Computed values

At the r2SCAN+rVV10//rev-vdW-DF2 level, the cleavage of CH3CH2I* into C2H5* and I* on the (0001) face of ruthenium predosed with 3.1 Me-amd per square nanometre (1.59 nm² cell, Me-amd: N,N'-dimethylacetamidinate) (remark: the same calculation in rev-vdW-DF2 missed its lab check on clean surfaces' barriers) shows an activation barrier from the adsorbed reactant of 0.30 eV and a reverse activation barrier from the separately adsorbed products of 1.69 eV.
At the transition-state theory on r2SCAN+rVV10 with PBEsol's prefactor level, an individual Cu adatom at the Ti(0001) B-step with triangular microfacets (remark: this method missed its lab check on barriers; the prefactor is assumed, and may be tenfold off) shows a rate per path of descending the step by exchange (25 °C) of 5.3e+07 s⁻¹, a rate per path of descending the step by exchange (100 °C) of 4.3e+08 s⁻¹, a rate per path of descending the step by exchange (250 °C) of 4.6e+09 s⁻¹ and a rate per path of descending the step by exchange (400 °C) of 1.7e+10 s⁻¹.
According to HSE06 hybrid DFT, Ca on Al's site next to Ge on Al's site in wurtzite AlN (space group P63mc) (charge +1, spin 1/2, about C1 symmetry, nucleus: Al with 4 N at 1.86 to 1.94 Å, 1.94 Å from the atom with the most spin) (remark: the isotropic part lacks core polarization) has a principal ²⁷Al hyperfine value (smallest in size) of -19.7 MHz, a principal ²⁷Al hyperfine value (middle in size) of -22.1 MHz and a principal ²⁷Al hyperfine value (largest in size) of -23.0 MHz.
According to HSE06 hybrid DFT, interstitial Ag in wurtzite GaN (space group P63mc) (charge +2, spin 1/2, about Cs symmetry, nucleus: Ga with 4 N at 1.90 to 1.95 Å, 1.9 Å from the atom with the most spin) has a quadrupole coupling eQVzz/h of ⁶⁹Ga of 17.7 MHz, a field-gradient asymmetry η of 0.33, a net spin on the atom (in its Voronoi cell) of -0.006 electrons, a net s spin on the atom (in its PAW sphere) of -0.005 electrons, a net p spin on the atom (in its PAW sphere) of -0.011 electrons and a net d spin on the atom (in its PAW sphere) of 0.007 electrons.
According to ωB97M-V/SMD//B3LYP-D4, OH⁻-induced splitting of ScF2(H2O)-OSc(OH)2(H2O) (Sc2O3 model cluster) at its Sc–O bond under aqueous conditions (3 additional explicit water molecules, 1 M etchant, hydrolysis) (remark: this method missed its lab check; the metal has fewer neighbors than in many solids, so may react far more easily than its film; the metal may hold too few waters; ωB97M-V's barriers on metals are below measured ones; forms with a further bridge, which can be much lower, were left out) has a Gibbs energy barrier at 25 °C (largest rise from the reactants or any minimum reached first) of 38.6 kJ/mol and a log10 of the Eyring rate per bond in s⁻¹ (25 °C, 1 mol/L of etchant) of 6.0.
At the level of a mean-field microkinetic model on r2SCAN+rVV10//rev-vdW-DF2 (worse than guessing on published processes), thermal ALD of NiAl on Al-terminated NiAl(100) from Ni(CH2CHCH2)Cp, then Al(CH3)3 (doses: 10 Pa for 2 s then 100 Pa for 10 s, with 5 s purges) (remark: this model missed its lab check; growth from the precursor alone may be false; the precursor already loosens a ligand as it lands; the model has no sink for the precursor's carbon, so any that stays limits growth; saturation is unsure, as dense layers rebuild the surface; no growth of NiAl, with solid C favoured; that may be false, as this functional puts deposition too far uphill) shows a net Al growth per cycle (100 °C) of 0.00 atoms/nm² and a net Ni growth per cycle (100 °C) of 0.00 atoms/nm².
According to harmonic transition-state theory on optB88-vdW//rev-vdW-DF2, the cleavage of HCOOH* into HCOO* and H* on the (111) face of iridium predosed with 2.5 Me-amd per square nanometre (1.61 nm² cell, Me-amd: N,N'-dimethylacetamidinate) (remark: the same calculation in rev-vdW-DF2 missed its lab check on clean surfaces' barriers; the barrier may be too high, as the path starts above the reactants' lowest state; any barrier to entering the layer is left out) has a log10 of the reaction probability per collision from the gas (300 °C, if the layer doesn't block it) of 0.0.
At the B2GP-PLYP-D3(BJ)//ωB97X-D3(BJ) level, the gas-phase dissociation BMe2(CH2SiMe3) → BMe2 + CH2SiMe3 (remark: not checked against measurements) shows a bond dissociation energy at 0 K of 4.43 eV.